Relaxed structures from a DFT study of Cu on Ga's site at the Ga core of the 30° Shockley partial in GaP (F-43m)

They can include metastable forms and reference structures, such as a clean host or a free molecule. Learned potentials proposed many of the starting structures, and made any amorphous part.

The defect in the dipole's cell (CuGa287P288), relaxed in r2SCAN:
576
Lattice="20.6184 -18.908 0.9328 19.5518 18.908 -0.8187 0 0 15.4207" pbc="T T T"
P 12.014 9.042 -0.34
Ga 27.623 9.826 -0.273
P 16.535 5.896 -0.17
Ga 25.445 6.673 -0.188
P 18.739 9.034 -0.156
P 25.412 9.03 -0.199
Ga 14.259 9.823 -0.223
Ga 20.967 9.815 -0.15
P 14.282 12.188 -0.204
P 21.076 2.741 -0.054
Ga 16.601 3.54 -0.103
Ga 23.293 3.527 -0.076
P 23.227 5.886 -0.136
Ga 18.766 6.675 -0.138
P 20.967 12.175 -0.122
Ga 16.522 12.973 -0.132
Ga 23.188 12.958 -0.148
P 16.582 15.335 -0.053
P 23.209 15.318 -0.079
Ga 18.825 16.132 -0.027
P 12.473 -0.442 0.141
P 18.976 -0.398 0.074
Ga 14.629 0.397 0.058
Ga 21.194 0.384 0.065
Ga 12.494 -2.808 0.277
Ga 25.844 -2.745 0.254
P 28.17 -6.675 0.396
Ga 10.315 -6.058 0.448
P 30.436 -3.448 0.41
Ga 30.405 -5.827 0.488
P 10.346 -3.743 0.454
P 8.07 -6.739 0.57
Ga 5.861 -2.791 0.683
Ga 32.724 -2.692 0.779
P 5.904 -0.413 0.819
Ga 3.754 0.423 0.921
P 32.876 -0.371 1.074
P 39.63 -0.407 1.053
Ga 37.42 0.391 1.105
P 4.057 2.771 1.148
Ga 6.327 3.54 1.216
P 6.384 5.902 1.318
Ga 33.151 3.641 1.404
P 33.217 5.983 1.461
Ga 8.638 6.659 1.502
P 9.213 -0.602 1.613
Cu 30.991 0.639 1.597
P 10.986 2.695 1.626
P 31.001 2.839 1.601
Ga 28.77 6.723 1.617
P 28.747 9.071 1.635
Ga 10.893 9.856 1.562
Ga 13.214 3.529 1.737
P 13.162 5.89 1.662
P 26.565 5.905 1.732
Ga 15.401 6.677 1.742
P 15.385 9.038 1.717
Ga 24.301 9.811 1.737
P 17.727 2.747 1.848
Ga 26.618 3.543 1.778
P 19.886 5.888 1.798
Ga 22.11 6.67 1.789
P 22.08 9.029 1.774
Ga 17.621 9.82 1.768
P 17.634 12.182 1.796
P 24.294 12.169 1.762
Ga 19.865 12.968 1.816
P 24.412 2.743 1.855
Ga 19.952 3.53 1.859
P 19.915 15.33 1.891
Ga 22.142 16.129 1.876
P 15.654 -0.399 2.038
P 22.342 -0.402 1.993
P 29.087 -0.354 2.042
Ga 11.305 0.372 1.994
Ga 17.866 0.392 2
Ga 24.562 0.383 1.965
P 18.01 -16.145 2.103
Ga 20.231 -15.346 2.078
P 20.241 -3.54 2.114
Ga 15.78 -2.758 2.135
Ga 22.467 -2.759 2.121
P 20.296 -12.984 2.157
Ga 15.875 -12.165 2.208
Ga 22.526 -12.199 2.171
P 15.876 -9.812 2.239
P 22.55 -9.837 2.202
Ga 24.785 -9.056 2.248
Ga 18.095 -9.035 2.199
P 18.072 -6.679 2.187
P 24.78 -6.694 2.226
Ga 20.296 -5.898 2.175
P 13.574 -3.56 2.222
P 26.988 -3.543 2.214
Ga 13.614 -5.92 2.261
Ga 27.016 -5.9 2.296
Ga 9.19 -2.889 2.305
Ga 29.215 -2.679 2.261
P 29.278 -9.87 2.396
Ga 11.42 -9.072 2.366
P 11.405 -6.723 2.396
P 31.528 -6.673 2.448
Ga 6.956 -5.961 2.509
Ga 33.778 -5.912 2.646
P 6.974 -3.609 2.558
Ga 7.211 0.389 2.626
P 33.825 -3.55 2.714
Ga 36.082 -2.768 2.81
P 2.728 -0.41 2.854
Ga 0.529 0.401 2.904
P 36.258 -0.401 3.004
Ga 34.044 0.415 2.972
P 7.499 2.708 3.131
P 34.243 2.778 3.285
Ga 32.099 6.723 3.407
Ga 9.779 3.443 3.479
Ga 29.883 3.651 3.468
P 9.774 5.832 3.462
P 29.87 5.989 3.544
P 12.015 9.039 3.516
Ga 12.013 6.661 3.565
Ga 14.257 9.826 3.633
Ga 27.633 9.835 3.575
P 14.353 2.741 3.707
P 27.719 2.771 3.715
P 16.53 5.888 3.686
P 23.231 5.89 3.716
Ga 18.763 6.671 3.718
Ga 25.448 6.682 3.661
P 18.741 9.032 3.698
P 25.418 9.04 3.655
Ga 20.97 9.817 3.705
P 14.275 12.194 3.652
P 20.979 12.18 3.731
Ga 16.517 12.973 3.723
Ga 23.204 12.968 3.706
Ga 27.826 0.405 3.824
P 21.078 2.743 3.797
Ga 16.591 3.528 3.755
Ga 23.292 3.53 3.772
P 16.569 15.336 3.8
P 23.255 15.333 3.773
Ga 18.808 16.131 3.828
P 19.009 -0.402 3.919
P 25.635 -0.407 3.94
Ga 14.478 0.391 3.935
Ga 21.217 0.386 3.904
P 21.331 -16.14 4
Ga 16.905 -15.345 4.044
Ga 23.569 -15.343 4.016
Ga 19.118 -2.759 4.032
P 12.233 -0.418 4.039
P 16.962 -12.979 4.121
P 23.639 -12.983 4.102
Ga 19.184 -12.193 4.092
P 19.2 -9.831 4.124
Ga 21.428 -9.049 4.126
P 21.413 -6.688 4.112
Ga 16.955 -5.905 4.116
Ga 23.646 -5.909 4.138
P 16.904 -3.547 4.059
P 23.595 -3.549 4.072
Ga 12.441 -2.772 4.136
Ga 25.829 -2.762 4.101
Ga 25.882 -12.205 4.169
P 25.913 -9.839 4.19
Ga 14.759 -9.049 4.178
P 14.739 -6.695 4.173
P 12.546 -9.842 4.263
Ga 28.157 -9.055 4.298
P 28.165 -6.679 4.251
Ga 10.261 -5.901 4.311
Ga 30.407 -5.858 4.346
P 10.222 -3.509 4.324
P 30.419 -3.476 4.256
P 8.062 -6.719 4.423
Ga 5.934 -2.791 4.532
Ga 32.687 -2.76 4.635
P 6.184 -0.424 4.629
Ga 3.936 0.395 4.742
P 32.948 -0.392 4.946
P 39.556 -0.406 4.91
Ga 37.349 0.403 4.956
P 4.089 2.757 4.994
Ga 6.346 3.528 5.056
Ga 33.204 3.612 5.248
P 6.394 5.894 5.162
Ga 30.939 0.635 5.322
P 33.202 5.958 5.322
P 30.969 2.92 5.434
Ga 8.643 6.657 5.351
Ga 10.895 9.852 5.42
P 10.945 2.671 5.506
P 13.152 5.873 5.522
Ga 28.756 6.733 5.481
P 28.743 9.078 5.491
Ga 13.196 3.505 5.602
Ga 26.599 3.552 5.63
P 26.555 5.91 5.588
Ga 15.395 6.667 5.597
Ga 22.112 6.668 5.643
P 15.383 9.031 5.569
P 22.079 9.026 5.629
Ga 17.62 9.816 5.621
Ga 24.299 9.806 5.593
P 17.636 12.179 5.645
P 24.289 12.162 5.623
P 17.732 2.746 5.699
P 24.397 2.745 5.711
Ga 19.955 3.529 5.713
P 19.888 5.887 5.652
Ga 19.868 12.968 5.664
P 19.921 15.33 5.732
Ga 22.148 16.134 5.714
P 15.675 -0.405 5.835
P 28.957 -0.395 5.829
Ga 17.881 0.39 5.821
Ga 24.506 0.386 5.837
Ga 20.22 -15.343 5.934
P 22.304 -0.408 5.859
P 17.993 -16.14 5.96
P 20.29 -12.982 6.013
Ga 22.521 -12.193 6.028
P 18.065 -6.686 6.048
Ga 20.289 -5.905 6.033
P 13.577 -3.566 6.043
P 20.232 -3.547 5.975
Ga 15.782 -2.763 5.975
Ga 22.456 -2.765 5.979
Ga 11.179 0.364 6.045
Ga 15.868 -12.18 6.065
P 15.867 -9.824 6.099
P 22.548 -9.832 6.058
Ga 24.786 -9.052 6.106
Ga 18.088 -9.044 6.057
P 24.781 -6.689 6.082
Ga 13.617 -5.924 6.101
P 26.986 -3.534 6.072
Ga 29.236 -2.746 6.131
P 29.28 -9.871 6.249
Ga 11.419 -9.077 6.188
P 11.407 -6.728 6.187
Ga 27.021 -5.901 6.154
P 31.529 -6.677 6.31
Ga 6.951 -5.972 6.375
Ga 9.159 -2.887 6.373
Ga 33.776 -5.906 6.504
P 6.951 -3.625 6.451
P 33.812 -3.534 6.585
P 2.754 -0.402 6.638
Ga 36.077 -2.77 6.667
Ga 0.546 0.403 6.702
Ga 7.084 0.407 6.679
P 36.226 -0.4 6.874
Ga 34.018 0.432 6.981
P 7.463 2.735 7.008
P 9.159 -0.596 7.059
P 34.228 2.79 7.172
Ga 9.757 3.463 7.348
P 9.767 5.844 7.32
Ga 32.09 6.73 7.273
Ga 29.862 3.622 7.42
P 29.867 5.969 7.39
Ga 12.011 6.663 7.421
P 12.016 9.04 7.372
Ga 27.622 9.827 7.432
P 16.536 5.894 7.539
Ga 25.44 6.674 7.525
P 25.411 9.031 7.513
Ga 14.259 9.824 7.483
P 14.283 12.192 7.5
P 14.377 2.74 7.561
P 27.693 2.775 7.566
Ga 16.603 3.538 7.607
Ga 23.288 3.528 7.636
P 23.224 5.886 7.575
Ga 18.768 6.673 7.572
P 18.74 9.032 7.553
Ga 20.968 9.813 7.56
P 20.968 12.174 7.587
Ga 16.526 12.971 7.573
Ga 23.189 12.957 7.561
P 16.585 15.334 7.645
P 23.211 15.318 7.629
Ga 27.818 0.425 7.725
P 21.072 2.74 7.657
Ga 18.828 16.133 7.676
P 21.337 -16.141 7.843
P 18.969 -0.401 7.784
P 25.63 -0.404 7.77
Ga 14.632 0.396 7.769
Ga 21.185 0.382 7.773
Ga 16.902 -15.344 7.907
Ga 23.577 -15.345 7.857
P 23.642 -12.985 7.948
Ga 19.182 -12.195 7.95
P 16.886 -3.544 7.917
P 23.593 -3.55 7.926
Ga 19.104 -2.758 7.889
P 12.475 -0.442 7.853
P 16.958 -12.981 7.98
Ga 25.887 -12.214 8.017
P 19.2 -9.834 7.98
P 25.915 -9.845 8.043
Ga 21.428 -9.05 7.983
Ga 14.748 -9.047 8.036
P 14.723 -6.689 8.031
P 21.414 -6.69 7.967
Ga 16.943 -5.903 7.973
Ga 23.645 -5.91 7.995
Ga 12.495 -2.808 7.988
Ga 25.823 -2.759 7.965
P 12.526 -9.822 8.118
P 28.166 -6.68 8.11
P 30.425 -3.468 8.13
Ga 28.158 -9.058 8.153
Ga 10.315 -6.059 8.159
Ga 30.408 -5.856 8.205
P 10.347 -3.744 8.165
P 8.069 -6.739 8.278
Ga 5.862 -2.791 8.392
Ga 32.695 -2.704 8.521
P 5.905 -0.413 8.525
Ga 3.756 0.423 8.624
P 39.622 -0.405 8.743
Ga 37.412 0.399 8.79
P 32.846 -0.35 8.887
P 4.058 2.771 8.857
Ga 6.328 3.54 8.925
P 6.385 5.902 9.029
Ga 33.16 3.609 9.141
P 33.199 5.956 9.18
Ga 8.639 6.658 9.213
P 9.213 -0.602 9.323
P 10.987 2.695 9.337
P 30.95 2.888 9.326
Ga 28.755 6.735 9.333
P 28.742 9.08 9.343
Ga 10.895 9.853 9.276
Ga 13.216 3.528 9.448
P 13.163 5.889 9.373
P 26.558 5.904 9.446
P 15.387 9.037 9.423
Ga 24.301 9.811 9.45
Ga 26.611 3.542 9.52
P 19.887 5.887 9.51
Ga 15.403 6.675 9.451
Ga 22.111 6.669 9.503
P 22.08 9.028 9.485
Ga 17.622 9.82 9.477
P 17.636 12.181 9.503
P 24.293 12.169 9.473
Ga 19.866 12.968 9.523
P 17.729 2.746 9.56
P 24.405 2.744 9.571
Ga 19.953 3.529 9.574
P 19.916 15.33 9.596
Ga 22.143 16.129 9.583
P 15.656 -0.4 9.75
P 22.319 -0.407 9.708
P 28.881 -0.396 9.652
Ga 11.305 0.372 9.705
Ga 17.87 0.391 9.714
Ga 24.526 0.386 9.694
P 18.005 -16.143 9.811
Ga 20.23 -15.346 9.784
P 20.234 -3.546 9.826
Ga 15.781 -2.759 9.847
Ga 22.459 -2.764 9.836
P 20.294 -12.985 9.866
Ga 15.864 -12.181 9.924
Ga 22.525 -12.2 9.881
P 22.549 -9.837 9.912
Ga 18.088 -9.044 9.911
P 18.067 -6.686 9.898
P 24.777 -6.694 9.938
Ga 20.29 -5.904 9.886
P 13.575 -3.561 9.932
P 26.972 -3.543 9.929
P 15.867 -9.825 9.95
Ga 24.785 -9.057 9.959
Ga 13.613 -5.921 9.972
Ga 27.014 -5.905 10.012
Ga 9.189 -2.889 10.016
Ga 29.203 -2.72 9.98
Ga 30.937 0.63 9.97
P 29.28 -9.87 10.108
Ga 11.419 -9.074 10.079
P 11.405 -6.724 10.106
P 31.534 -6.675 10.164
Ga 6.956 -5.96 10.218
P 6.973 -3.608 10.268
Ga 7.209 0.389 10.336
Ga 33.786 -5.914 10.353
P 33.839 -3.55 10.426
Ga 36.103 -2.778 10.517
P 2.73 -0.409 10.554
Ga 0.532 0.403 10.6
P 36.334 -0.417 10.706
Ga 34.142 0.368 10.787
P 7.498 2.707 10.842
P 34.249 2.756 11.017
Ga 32.098 6.723 11.133
Ga 9.779 3.442 11.189
P 9.774 5.831 11.172
P 12.016 9.038 11.228
Ga 29.891 3.696 11.278
P 29.86 6.02 11.254
Ga 12.013 6.66 11.276
Ga 14.259 9.821 11.339
Ga 27.631 9.838 11.288
P 14.353 2.741 11.418
P 27.733 2.755 11.432
P 16.53 5.889 11.396
P 23.232 5.889 11.431
Ga 18.763 6.672 11.429
Ga 25.449 6.679 11.382
P 18.74 9.033 11.409
P 25.417 9.039 11.368
Ga 20.969 9.818 11.416
P 14.281 12.186 11.357
P 20.977 12.181 11.442
Ga 16.521 12.968 11.433
Ga 23.202 12.97 11.417
P 21.081 2.743 11.513
Ga 16.591 3.529 11.466
Ga 23.297 3.528 11.497
P 16.579 15.328 11.511
P 23.252 15.335 11.483
Ga 18.815 16.129 11.536
P 19.012 -0.401 11.637
Ga 14.479 0.391 11.646
Ga 21.222 0.386 11.632
Ga 27.815 0.374 11.608
P 21.331 -16.138 11.705
Ga 23.57 -15.342 11.723
Ga 19.119 -2.759 11.746
P 12.234 -0.417 11.75
P 25.617 -0.407 11.651
Ga 16.903 -15.347 11.759
P 16.962 -12.982 11.834
P 23.641 -12.982 11.811
Ga 19.184 -12.195 11.803
P 19.199 -9.832 11.835
Ga 21.427 -9.049 11.837
P 21.412 -6.689 11.822
Ga 16.955 -5.905 11.828
P 23.591 -3.551 11.784
P 16.904 -3.547 11.771
Ga 12.441 -2.771 11.847
Ga 25.823 -2.759 11.828
Ga 25.883 -12.202 11.879
P 25.916 -9.835 11.9
Ga 14.76 -9.049 11.891
P 14.739 -6.695 11.883
Ga 23.644 -5.91 11.851
P 12.547 -9.842 11.974
Ga 28.16 -9.049 12.008
P 28.173 -6.671 11.963
Ga 10.26 -5.899 12.022
P 10.222 -3.508 12.034
P 30.443 -3.448 11.967
P 8.06 -6.716 12.134
Ga 30.415 -5.836 12.054
Ga 5.932 -2.791 12.243
P 6.179 -0.423 12.339
Ga 32.739 -2.734 12.362
Ga 3.93 0.396 12.452
Ga 31.025 0.624 12.466
P 39.593 -0.41 12.615
P 33.087 -0.414 12.736
Ga 37.401 0.401 12.672
P 4.086 2.758 12.703
Ga 6.345 3.528 12.766
P 6.394 5.895 12.872
Ga 33.193 3.606 12.98
P 33.212 5.957 13.036
Ga 8.643 6.659 13.061
Ga 10.893 9.86 13.128
P 10.944 2.671 13.216
P 30.996 2.876 13.151
P 13.151 5.873 13.233
Ga 28.756 6.742 13.205
P 28.742 9.086 13.203
Ga 13.195 3.505 13.312
P 26.562 5.9 13.302
Ga 15.394 6.668 13.307
P 15.382 9.032 13.28
P 22.079 9.027 13.34
Ga 17.619 9.817 13.333
Ga 24.299 9.808 13.304
P 24.288 12.164 13.333
P 17.732 2.747 13.411
P 24.414 2.743 13.429
Ga 19.956 3.53 13.426
Ga 26.626 3.534 13.359
P 19.888 5.888 13.363
Ga 22.112 6.669 13.356
P 17.635 12.179 13.359
Ga 19.866 12.969 13.377
P 19.919 15.331 13.447
Ga 22.146 16.135 13.428
P 15.675 -0.404 13.546
P 29.091 -0.335 13.504
Ga 17.881 0.392 13.535
Ga 20.224 -15.341 13.643
P 22.33 -0.403 13.583
Ga 24.545 0.384 13.581
P 18.001 -16.138 13.67
P 20.294 -12.979 13.722
Ga 22.524 -12.19 13.737
Ga 20.293 -5.902 13.745
P 20.237 -3.543 13.687
Ga 15.783 -2.762 13.686
Ga 22.462 -2.761 13.695
Ga 15.87 -12.177 13.779
P 15.871 -9.82 13.81
P 22.552 -9.828 13.767
Ga 18.091 -9.041 13.769
Ga 24.789 -9.046 13.816
P 18.069 -6.682 13.758
P 24.789 -6.682 13.792
Ga 13.618 -5.922 13.811
P 13.578 -3.564 13.754
P 27.006 -3.518 13.78
Ga 29.25 -2.678 13.83
Ga 11.177 0.364 13.754
Ga 11.419 -9.072 13.899
P 11.408 -6.725 13.897
Ga 27.028 -5.884 13.864
P 29.281 -9.869 13.959
P 31.53 -6.669 14.018
Ga 6.95 -5.972 14.088
Ga 9.157 -2.887 14.084
Ga 33.785 -5.92 14.211
P 6.949 -3.624 14.162
P 33.839 -3.567 14.291
Ga 36.092 -2.77 14.38
P 2.756 -0.402 14.354
Ga 0.549 0.403 14.424
Ga 7.08 0.407 14.391
P 36.316 -0.41 14.586
Ga 34.12 0.403 14.706
P 7.461 2.735 14.719
P 9.156 -0.595 14.769
P 34.25 2.781 14.886
P 9.766 5.845 15.029
Ga 32.093 6.741 14.98
Ga 9.756 3.463 15.058
Ga 29.924 3.609 15.136
P 29.88 5.965 15.095
Ga 12.01 6.665 15.131
P 14.375 2.741 15.271
P 27.742 2.765 15.285
P 25.736 -0.388 15.494
Ga 27.989 0.41 15.479
P 21.337 -16.139 15.555
Ga 16.904 -15.341 15.619
Ga 23.576 -15.345 15.568
P 16.889 -3.54 15.627
P 23.609 -3.54 15.636
Ga 19.107 -2.755 15.6
P 16.969 -12.976 15.69
P 23.643 -12.984 15.659
Ga 19.188 -12.191 15.66
Ga 25.888 -12.212 15.727
P 19.206 -9.828 15.69
Ga 14.752 -9.041 15.745
Ga 21.433 -9.045 15.693
P 14.726 -6.684 15.74
P 21.421 -6.684 15.677
Ga 16.946 -5.899 15.683
Ga 23.653 -5.901 15.704
P 12.53 -9.812 15.826
P 25.917 -9.842 15.753
Ga 28.159 -9.052 15.861
